[mBEEF] Al3 Pd1 Sr1, (100) film, ~13 Å thick (remark: doubtful): average DOS within approximately ±0.2 eV of the Fermi level = 0.476 states/eV per atom
[vdW-DF2] lanthanum niobate (LaNbO4) (space group I4_1/a, No. 88), Re_Nb defect, 1 in every 8 substituted (remark: doubtful: it includes the strain energy of another functional's geometry): substitution energy = 5.28 eV
[DFT (r2SCAN)] C2 Ta1 V1 (space group C2/m, No. 12): cell parameter a = 13.35 angstrom, unit-cell parameter b = 3.062 angstrom, lattice parameter c = 6.101 angstrom, mass density = 10.51 g/cm^3, average distance from each atom to its closest neighbor = 2.116 angstrom, angle between the a and c axes of the conventional cell = 103.4 deg
[DFT (LDA)] Ag1 W6, (110) film, ~8 Å thick ({521} of the parent cubic lattice), outermost W replaced by Ta: electron work function = 4.03 eV
[WC] Al1 C2 Ga1 Nb6 (space group Amm2, No. 38) (remark: doubtful: it includes the strain energy of another functional's geometry): mixing enthalpy with respect to Cmcm Nb3GaC and Cmcm Nb3AlC = -0.099 meV per atom
[DFT (r2SCAN)] Cu1 Pt2 Zn1 (space group P4/mmm, No. 123), Li_Cu defect, 1 in every 8 substituted: average DOS within approximately ±0.4 eV of the Fermi level = 0.470 states/eV per atom
[DFT (PBEsol)] (110)-oriented Al5 Ir4 Nb1 surface (space group P4/mmm, No. 123), t_film = 8.4 Å: calculated bandgap energy = 0.00 eV
[DFT (PBEsol)] (010)-oriented Ge3 Mo1 Pt2 surface (space group Pmc2_1, No. 26), t_film = 9.3 Å: surface energy = 2.27 J/m^2
[DFT (r2SCAN)] Sc6FeZn5 (space group Immm): average DOS within approximately ±0.4 eV of the Fermi level = 0.617 states/eV per atom
[r2SCAN+SOC] Mg1 Sb2 Zr1 (space group P-3m1, No. 164), Cu_Mg defect, 1 in every 9 substituted: substitution energy = 1.40 eV
[PET-OMAD-S+D3(BJ) (machine-learned potential)] MgHgPb2P4 (space group I-4): formation energy = 0.16 eV per atom
[MACE-MPA-0 (machine-learned potential)] F6 Na1 Rb2 Tl1 (space group Fm-3m, No. 225), neutral Tl_Rb defect, 40 atoms per supercell, pure elements as reference: energy of formation = 2.07 eV